When ScMo$_{5}$ (space group C2/m) (P = 3 GPa) is calculated with r2SCAN, the lattice constant a is 10.11 angstrom, the unit cell dimension b is 3.165 angstrom, the c is 6.335 angstrom, the mass per unit volume is 9.069 g/cm³, the ⟨d$_{NN}$⟩ is 2.699 angstrom and the smallest first-neighbour distance of scandium is 2.809 angstrom. We ran HSE06 on tetragonal Pt$_{2}$Si ((100) biaxial strain, ε = -2.4%) (remark: without LO-TO splitting) and found that its highest phonon wavenumber at q = 0 (without LO–TO splitting) is 364 cm⁻¹. When CdHfN2 (space group R-3m) (on the lattice of ZnHfN2) is calculated with PBEsol, the computed direct band gap is 1.757 eV. When MgSe$_{2}$ (space group Pnnm) is calculated with HISS+SOC, the computed E$_{g}$ is 2.55 eV. We ran LAK on TaV$_{2}$Pd$_{9}$ (space group P$\bar{3}$m1) (remark: doubtful: it includes the strain energy of another functional's geometry) and found that its E$_{form}$ is -0.20 eV/atom. We ran r2SCAN on ordered Al$_{1.5}$Ga$_{0.5}$O$_{3}$ (space group Pc) (+1% uniaxial strain parallel to [010]) (remark: without LO-TO splitting) and found that its highest phonon wavenumber at q = 0 (without LO–TO splitting) is 781 cm⁻¹. We ran PBEsol on LiLuTe$_{2}$ (space group P3m1) and found that its mass per unit volume is 6.193 g/cm³, its ⟨d$_{NN}$⟩ is 2.788 angstrom, its lattice constant a is 4.268 angstrom, its c is 7.430 angstrom and its mean distance between the lutetium site and the 6 closest atoms is 3.008 angstrom. We ran r²SCAN+D3(BJ) on Sr$_{2}$SeH$_{2}$ (space group I4/mmm) (shear strain of +6.75% between the [110] and [001] directions) and found that its elastic strain energy is 5.905 meV atom⁻¹ and its stress in shear is 1.456 GPa.